Simulation summary

Calculations on BaLu2NiO5 (Immm) with GGA-PBE yield a magnetization M of 0.00 μ_B/atom. With r2SCAN meta-GGA, we obtain for Ba3MoO6 (P-1) a magnetization M of 0.00 μ_B/atom. With r2SCAN meta-GGA, we obtain for Eu2PtBi (Cmcm) a magnetization M of 0.00 μ_B/atom. With GGA-PBE, we obtain for Y(OH)F2 (Pna21) a magnetization M of 0.00 μ_B/atom. With r2SCAN meta-GGA, we obtain for PtCuAl (P63/mmc) a magnetization M of 0.00 μ_B/atom. With r²SCAN+rVV10, we obtain for Sr2MgAs2 (Cmc21) a magnetization M of 0.00 μ_B/atom. Calculations on EuRhB (I4/mmm) with GGA-PBE yield a magnetization M of 0.00 μ_B/atom. With r²SCAN+U+rVV10, we obtain for Mo3SeBr7 (P3m1) a magnetization M of 0.00 μ_B/atom. With r²SCAN+D4, we obtain for dibromine oxide (Br2O) (I41/amd) a magnetization M of 0.00 μ_B/atom. Calculations on RbLaO2 (R-3m) with HSE06 hybrid DFT yield a magnetization M of 0.00 μ_B/atom. With r2SCAN meta-GGA, we obtain for Fe3CoB2 (Pma2) a magnetization M of 1.40 μ_B/atom. With r2SCAN meta-GGA, we obtain for Na2MnH2O (R3m) a magnetization M of 0.00 μ_B/atom. Calculations on Sb3C16F9 (P3) with r²SCAN+rVV10 yield a magnetization M of 0.00 μ_B/atom. With r²SCAN+rVV10, we obtain for Fe2Ga7N9 (P31m) a magnetization M of 0.00 μ_B/atom. With r²SCAN+D4, we obtain for platinum(IV) sulfide (PtS2) (Pbca) a magnetization M of 0.00 μ_B/atom. With r2SCAN meta-GGA, we obtain for lithium aluminum selenide (LiAlSe2) (P212121) a magnetization M of 0.00 μ_B/atom. Calculations on Lu2Ni6Zn11 (R32) with r2SCAN meta-GGA yield a magnetization M of 0.00 μ_B/atom. Calculations on Mn3OsH (P63/mmc) with r2SCAN meta-GGA yield a magnetization M of 0.00 μ_B/atom. Calculations on AgAl5S8 (R-3m) with r2SCAN meta-GGA yield a magnetization M of 0.00 μ_B/atom. With HSE06+D3, we obtain for strontium iodate (Sr(IO3)2) (P3) a magnetization M of 0.00 μ_B/atom. Calculations on Pt2SnSi (P21/m) with r2SCAN meta-GGA yield a magnetization M of 0.00 μ_B/atom. Calculations on Hf2CS MAX phase (P63/mmc) with r2SCAN meta-GGA yield a magnetization M of 0.00 μ_B/atom. With GGA-PBE, we obtain for KCa2IO6 (P-31m) a magnetization M of 0.00 μ_B/atom. With r²SCAN+U, we obtain for FeHPO4·H2O (P21) a magnetization M of 0.00 μ_B/atom. Calculations on Cs2InBi (P41) with r2SCAN meta-GGA yield a magnetization M of 0.00 μ_B/atom. With r2SCAN meta-GGA, we obtain for MgMnTe2 (P4/nmm) a magnetization M of 0.00 μ_B/atom. Calculations on RbMnF6 (Fm-3m) with r²SCAN+U yield a magnetization M of 0.25 μ_B/atom. Calculations on BaCu2Te2 (I4/mmm) with r²SCAN+rVV10 yield a magnetization M of 0.00 μ_B/atom. Calculations on CrTiSbO6 (P42nm) with r2SCAN meta-GGA yield a magnetization M of 0.00 μ_B/atom. Calculations on UO2F (P21/m) with r²SCAN+rVV10 yield a magnetization M of 0.00 μ_B/atom. Calculations on K2Cu2GeS4 (P2/c) with HSE06 hybrid DFT yield a magnetization M of 0.00 μ_B/atom. Calculations on KCaBiI6 (C2) with vdW-DF-cx yield a magnetization M of 0.00 μ_B/atom.